Simulation summary

When monoclinic ZnMg2Te3 in No. 9 is calculated with r2SCAN+rVV10 and r2SCAN (remark: signs depend on the cell's orientation), the piezoelectric stress coefficient (e31) is 0.05 C/m², the piezoelectric stress coefficient (e32) is 0.05 C/m², the piezoelectric stress coefficient (e33) is -0.11 C/m² and the piezoelectric stress coefficient (e35) is 0.00 C/m².

When CuPtPS2 in Cmc21 is calculated with r2SCAN meta-GGA (remark: signs depend on the cell's orientation), the piezoelectric stress coefficient (e15) is 0.04 C/m², the piezoelectric stress coefficient (e24) is -0.07 C/m², the piezoelectric stress coefficient (e31) is 0.41 C/m², the piezoelectric stress coefficient (e32) is -0.09 C/m² and the piezoelectric stress coefficient (e33) is -0.27 C/m².

When PtAlTaO6 in P42nm is calculated with r2SCAN meta-GGA (remark: signs depend on the cell's orientation), the piezoelectric stress coefficient (e15) is 0.25 C/m², the piezoelectric stress coefficient (e31) is 0.15 C/m² and the piezoelectric stress coefficient (e33) is -0.72 C/m².

When triclinic Al2ZnSe3S in No. 1 is calculated with r2SCAN meta-GGA (remark: signs depend on the cell's orientation), the piezoelectric stress coefficient (e11) is 0.00 C/m², the piezoelectric stress coefficient (e12) is -0.01 C/m², the piezoelectric stress coefficient (e13) is -0.01 C/m², the piezoelectric stress coefficient (e14) is -0.09 C/m², the piezoelectric stress coefficient (e15) is -0.02 C/m² and the piezoelectric stress coefficient (e16) is 0.00 C/m².

When cubic IrVGe in No. 216 is calculated with r2SCAN meta-GGA (remark: signs depend on the cell's orientation), the piezoelectric stress coefficient (e14) is -0.83 C/m².

When monoclinic N2H7VO5P in No. 4 is calculated with r2SCAN+U+rVV10 and HSE06 (remark: signs depend on the cell's orientation), the piezoelectric stress coefficient (e14) is -0.06 C/m², the piezoelectric stress coefficient (e16) is 0.17 C/m², the piezoelectric stress coefficient (e21) is 0.26 C/m², the piezoelectric stress coefficient (e22) is 0.15 C/m², the piezoelectric stress coefficient (e23) is 0.13 C/m² and the piezoelectric stress coefficient (e25) is 0.00 C/m².

We ran r2SCAN meta-GGA on orthorhombic AlInCa2S5 in No. 36 (remark: signs depend on the cell's orientation) and found that its piezoelectric stress coefficient (e15) is 0.20 C/m², its piezoelectric stress coefficient (e24) is 0.36 C/m², its piezoelectric stress coefficient (e31) is 0.26 C/m², its piezoelectric stress coefficient (e32) is 0.69 C/m² and its piezoelectric stress coefficient (e33) is 0.66 C/m².

We ran r2SCAN meta-GGA on orthorhombic BiTeO3F in No. 29 (remark: signs depend on the cell's orientation) and found that its piezoelectric stress coefficient (e15) is -0.68 C/m², its piezoelectric stress coefficient (e24) is 0.18 C/m², its piezoelectric stress coefficient (e31) is 0.33 C/m², its piezoelectric stress coefficient (e32) is 1.64 C/m² and its piezoelectric stress coefficient (e33) is -0.42 C/m².